According to harmonic transition-state theory on optB88-vdW//rev-vdW-DF2, the reaction AlH(CH3)2* + ScI3* → AlH(CH3)2I* + ScI2* on the Al/Sc-terminated Al3Sc(111) surface (remark: the same calculation in rev-vdW-DF2 missed its lab check on barriers; the saddle is only one stage's, and another may be higher; DFT didn't follow the whole path) has a common logarithm of the rate constant of the forward reaction in s⁻¹ per site, at 200 °C and unit coverages of 3.4, a common logarithm of the rate constant of the forward reaction in s⁻¹ per site, at 300 °C and unit coverages of 5.2, a common logarithm of the rate constant of the forward reaction in s⁻¹ per site, at 400 °C and unit coverages of 6.4 and a log10 of the reverse rate constant in s⁻¹ at 300 °C, per site at unit coverages of 13.1.
At the harmonic transition-state theory on RPBE//rev-vdW-DF2 level, the reaction TiI4* → TiI3* + I* on Si-terminated C54-TiSi2(111) precovered with 8.8 Si per nm² (1.36 nm² cell) (remark: may be too fast, as any rise to the separated fragments isn't counted; the reactant is unbound in this method, so this means little) shows a log10 of the forward rate constant in s⁻¹ at 200 °C of 9.2, a log10 of the forward rate constant in s⁻¹ at 300 °C of 9.7 and a log10 of the forward rate constant in s⁻¹ at 400 °C of 10.1.
According to harmonic transition-state theory on RPBE//rev-vdW-DF2, the reaction MoF* + H* → Mo* + HF* on Mo/Si-terminated tetragonal MoSi2(110) (remark: the saddle is only one stage's, and another may be higher; DFT didn't follow the whole path) has a common logarithm of the rate constant of the forward reaction in s⁻¹ per site, at 200 °C and unit coverages of -6.5, a common logarithm of the rate constant of the forward reaction in s⁻¹ per site, at 300 °C and unit coverages of -2.9, a common logarithm of the rate constant of the forward reaction in s⁻¹ per site, at 400 °C and unit coverages of -0.4 and a log10 of the reverse rate constant in s⁻¹ at 300 °C, per site at unit coverages of 13.1.
According to harmonic transition-state theory on optB88-vdW//rev-vdW-DF2, splitting of molecularly adsorbed O2 into 2 O adatoms on Ni/Si-terminated NiSi(111) (remark: the same calculation in rev-vdW-DF2 missed its lab check on barriers; it probably has a faster way to split) has a log10 of the forward rate constant in s⁻¹ at 200 °C of 13.0, a log10 of the forward rate constant in s⁻¹ at 300 °C of 13.0, a log10 of the forward rate constant in s⁻¹ at 400 °C of 13.0, a log10 of the reverse rate constant in s⁻¹ at 300 °C, per site at unit coverages of -24.0 and a reactive sticking coefficient at 300 °C (log10) of 0.0.
According to harmonic transition-state theory on rev-vdW-DF2, *SiH2CH3 → *SiHCH3 + *H on the Co/Si-terminated CoSi(100) facet (remark: this method missed its lab check on barriers) has a log10 of the forward rate constant in s⁻¹ at 200 °C of 12.2, a log10 of the forward rate constant in s⁻¹ at 300 °C of 12.4, a log10 of the forward rate constant in s⁻¹ at 400 °C of 12.5 and a log10 of the reverse rate constant in s⁻¹ at 300 °C, per site at unit coverages of 11.8.
According to harmonic transition-state theory on RPBE//rev-vdW-DF2, SiF3CH3* → CH3* + SiF3* on Ni-terminated δ-Ni2Si(100) (lattice parameters b < a < c) (remark: the reactant is unbound in this method, so this means little) has a log10 of the forward rate constant in s⁻¹ at 200 °C of 0.9, a log10 of the forward rate constant in s⁻¹ at 300 °C of 2.7 and a log10 of the forward rate constant in s⁻¹ at 400 °C of 4.0.
According to harmonic transition-state theory on optB88-vdW//rev-vdW-DF2, the reaction Mo((CH3)3CN)* → Mo* + (CH3)3CN* on Mo(110) precovered with 10.7 O per nm² (supercell area of 1.12 nm²) (remark: the same calculation in rev-vdW-DF2 missed its lab check on clean surfaces' barriers; the layer rearranges into a higher form than its reference, and a lower one may exist; the layer has a lower arrangement that the search missed; no saddle, and the path may rise further) has a log10 of the forward rate constant in s⁻¹ at 200 °C of 8.8, a log10 of the forward rate constant in s⁻¹ at 300 °C of 9.3 and a log10 of the forward rate constant in s⁻¹ at 400 °C of 9.7.
According to harmonic transition-state theory on r2SCAN+rVV10//rev-vdW-DF2, the elementary step CH3NCH2* → CH3NCH* + H* on the Ru/Si-terminated (110) surface of RuSi in the CsCl structure type (remark: the same calculation in rev-vdW-DF2 missed its lab check on barriers) has a log10 of the forward rate constant in s⁻¹ at 200 °C of 8.2, a log10 of the forward rate constant in s⁻¹ at 300 °C of 9.2, a log10 of the forward rate constant in s⁻¹ at 400 °C of 9.9, a log10 of the reverse rate constant in s⁻¹ at 300 °C, per site at unit coverages of 8.1 and a reactive sticking coefficient at 300 °C (log10) of 0.0.
At the harmonic transition-state theory on rev-vdW-DF2 level, MoBr* → Mo* + Br* on Si-terminated Mo3Si(110) (remark: this method missed its lab check on barriers) shows a log10 of the forward rate constant in s⁻¹ at 200 °C of 3.4, a log10 of the forward rate constant in s⁻¹ at 300 °C of 5.0, a log10 of the forward rate constant in s⁻¹ at 400 °C of 6.1 and a log10 of the reverse rate constant in s⁻¹ at 300 °C, per site at unit coverages of 12.4.
According to harmonic transition-state theory on RPBE//rev-vdW-DF2, the Langmuir–Hinshelwood step cyclo[CH(O)CH2CH2CHCHCH2CH2CH](a) + O(a) → cyclo[CCH2CH2CH(O)CHCH2CH2CH](a) + OH(a) over Rh(111) has a common logarithm of the rate constant of the forward reaction in s⁻¹ per site, at 200 °C and unit coverages of 2.1, a common logarithm of the rate constant of the forward reaction in s⁻¹ per site, at 300 °C and unit coverages of 4.1, a common logarithm of the rate constant of the forward reaction in s⁻¹ per site, at 400 °C and unit coverages of 5.5 and a log10 of the reverse rate constant in s⁻¹ at 300 °C, per site at unit coverages of 3.4.
According to harmonic transition-state theory on optB88-vdW//rev-vdW-DF2, NH2* → NH* + H* on Ru(0001) precovered with 5.9 × 10¹⁴ NH cm⁻² (supercell area of 1.02 nm²) (remark: the same calculation in rev-vdW-DF2 missed its lab check on clean surfaces' barriers; the layer rearranges into a lower form than its reference; counts from the reactant's rearranged layer) has a log10 of the forward rate constant in s⁻¹ at 200 °C of 4.0, a log10 of the forward rate constant in s⁻¹ at 300 °C of 5.6 and a log10 of the forward rate constant in s⁻¹ at 400 °C of 6.7.
At the harmonic transition-state theory on RPBE//rev-vdW-DF2 level, the step with initial state SiC* and final state C* + Si* on Ir (211) shows a log10 of the forward rate constant in s⁻¹ at 200 °C of 10.0, a log10 of the forward rate constant in s⁻¹ at 300 °C of 10.6, a log10 of the forward rate constant in s⁻¹ at 400 °C of 11.0 and a log10 of the reverse rate constant in s⁻¹ at 300 °C, per site at unit coverages of 2.8.
At the harmonic transition-state theory on r2SCAN+rVV10//rev-vdW-DF2 level, the reaction IrCp(CO)2* → IrCp(CO)* + CO* on Si-terminated IrSi(011) (axes b < a < c) (remark: the same calculation in rev-vdW-DF2 missed its lab check on barriers) shows a log10 of the forward rate constant in s⁻¹ at 200 °C of 10.5, a log10 of the forward rate constant in s⁻¹ at 300 °C of 11.0, a log10 of the forward rate constant in s⁻¹ at 400 °C of 11.4, a log10 of the reverse rate constant in s⁻¹ at 300 °C, per site at unit coverages of 9.3 and a reactive sticking coefficient at 300 °C (log10) of 0.0.
At the harmonic transition-state theory on optB88-vdW//rev-vdW-DF2 level, the elementary step CoH(PF3)* + * → CoH* + PF3* on Co(0001) (remark: the same calculation in rev-vdW-DF2 missed its lab check on barriers; a ligand is bound by another atom than usual) shows a log10 of the forward rate constant in s⁻¹ at 200 °C of 7.7, a log10 of the forward rate constant in s⁻¹ at 300 °C of 8.6 and a log10 of the forward rate constant in s⁻¹ at 400 °C of 9.3.
At the harmonic transition-state theory on rev-vdW-DF2 level, *Al(CH3)Cl → *Al(CH3) + *Cl on the Al/Ir-terminated IrAl(110) facet (remark: this method missed its lab check on barriers) shows a log10 of the forward rate constant in s⁻¹ at 200 °C of 10.5, a log10 of the forward rate constant in s⁻¹ at 300 °C of 10.8, a log10 of the forward rate constant in s⁻¹ at 400 °C of 11.1 and a log10 of the reverse rate constant in s⁻¹ at 300 °C, per site at unit coverages of 11.0.
At the harmonic transition-state theory on r2SCAN+rVV10//rev-vdW-DF2 level, splitting of CH2NC* into CH2* + CN* on the mixed aluminum/cobalt-terminated CoAl(110) surface (remark: the same calculation in rev-vdW-DF2 missed its lab check on barriers; the energy of spin polarization is rev-vdW-DF2's; the program warned about an electronic state; the barrier may be far too high, as the path may not begin at the reactant's lowest pose; the slab's lower magnetic state isn't used) shows a log10 of the forward rate constant in s⁻¹ at 200 °C of 6.8, a log10 of the forward rate constant in s⁻¹ at 300 °C of 7.8, a log10 of the forward rate constant in s⁻¹ at 400 °C of 8.5 and a log10 of the reverse rate constant in s⁻¹ at 300 °C, per site at unit coverages of 0.2.
At the harmonic transition-state theory on r2SCAN+rVV10//rev-vdW-DF2 level, *TiH(NH) → *Ti(NH) + *H on the N/Ti-terminated TiN(100) facet (remark: the same calculation in rev-vdW-DF2 missed its lab check on barriers) shows a log10 of the forward rate constant in s⁻¹ at 200 °C of -3.3, a log10 of the forward rate constant in s⁻¹ at 300 °C of -0.3, a log10 of the forward rate constant in s⁻¹ at 400 °C of 1.7 and a log10 of the reverse rate constant in s⁻¹ at 300 °C, per site at unit coverages of 9.9.
According to harmonic transition-state theory on rev-vdW-DF2, loss of a C atom from CH2C* to the Al-terminated RuAl(100) surface, leaving CH2* + C* (remark: this method missed its lab check on barriers) has a log10 of the forward rate constant in s⁻¹ at 200 °C of -4.2, a log10 of the forward rate constant in s⁻¹ at 300 °C of -1.2, a log10 of the forward rate constant in s⁻¹ at 400 °C of 0.9 and a log10 of the reverse rate constant in s⁻¹ at 300 °C, per site at unit coverages of 3.0.
At the harmonic transition-state theory on r2SCAN+rVV10//rev-vdW-DF2 level, H loss from adsorbed Mo(NH3)Cl to give Mo(NH2)Cl* and H* on β-Mo2N(001) with Mo/N termination (remark: the same calculation in rev-vdW-DF2 missed its lab check on barriers) shows a log10 of the forward rate constant in s⁻¹ at 200 °C of 4.8, a log10 of the forward rate constant in s⁻¹ at 300 °C of 5.9 and a log10 of the forward rate constant in s⁻¹ at 400 °C of 6.8.
According to harmonic transition-state theory on r2SCAN+rVV10//rev-vdW-DF2, the reaction Pt(acac)2* → Pt(acac)* + acac* on Si-terminated PtSi(011) (axes b < a < c) (acac: acetylacetonate) (remark: the same calculation in rev-vdW-DF2 missed its lab check on barriers; DFT didn't follow the whole path) has a log10 of the forward rate constant in s⁻¹ at 200 °C of 9.8, a log10 of the forward rate constant in s⁻¹ at 300 °C of 10.1, a log10 of the forward rate constant in s⁻¹ at 400 °C of 10.3, a log10 of the reverse rate constant in s⁻¹ at 300 °C, per site at unit coverages of -21.2 and a reactive sticking coefficient at 300 °C (log10) of 0.0.
At the harmonic transition-state theory on RPBE//rev-vdW-DF2 level, the reaction SiClI2* → SiI2* + Cl* on Si-terminated ZrSi2(021) (axes c < a < b) (remark: the saddle has no imaginary mode on a rigid slab; the surface itself rearranges; the saddle is mainly another motion than the bond's breaking) shows a log10 of the forward rate constant in s⁻¹ at 200 °C of 6.5, a log10 of the forward rate constant in s⁻¹ at 300 °C of 7.5, a log10 of the forward rate constant in s⁻¹ at 400 °C of 8.2 and a log10 of the reverse rate constant in s⁻¹ at 300 °C, per site at unit coverages of 1.0.
At the harmonic transition-state theory on RPBE//rev-vdW-DF2 level, the reaction Rh(CH3C(O)CC(CH3)O)(acac)2* → Rh(acac)2* + CH3C(O)CC(CH3)O* on Al/Rh-terminated RhAl(110) (acac: acetylacetonate) (remark: the surface itself rearranges; close to its periodic image, so may depend on the cell's size; the barrier may be too low, as DFT didn't follow the whole path; the barrier may be far too high, as the path may not begin at the reactant's lowest pose; the saddle is mainly another motion than the bond's breaking) shows a log10 of the forward rate constant in s⁻¹ at 200 °C of 13.0, a log10 of the forward rate constant in s⁻¹ at 300 °C of 13.1 and a log10 of the forward rate constant in s⁻¹ at 400 °C of 13.1.
According to harmonic transition-state theory on RPBE//rev-vdW-DF2, the elementary step BH2F* + * → BHF* + H* on W(110) has a log10 of the forward rate constant in s⁻¹ at 200 °C of 13.0, a log10 of the forward rate constant in s⁻¹ at 300 °C of 13.1, a log10 of the forward rate constant in s⁻¹ at 400 °C of 13.1, a log10 of the reverse rate constant in s⁻¹ at 300 °C, per site at unit coverages of 8.4 and a reactive sticking coefficient at 300 °C (log10) of 0.0.
According to harmonic transition-state theory on r2SCAN+rVV10//rev-vdW-DF2, the reaction SiH2Cl2* → SiH2Cl* + Cl* on Si-terminated Mo5Si3(110) (remark: the same calculation in rev-vdW-DF2 missed its lab check on barriers; it probably has a faster way to split) has a log10 of the forward rate constant in s⁻¹ at 200 °C of 0.2, a log10 of the forward rate constant in s⁻¹ at 300 °C of 2.4, a log10 of the forward rate constant in s⁻¹ at 400 °C of 3.9, a log10 of the reverse rate constant in s⁻¹ at 300 °C, per site at unit coverages of -4.8 and a reactive sticking coefficient at 300 °C (log10) of -1.3.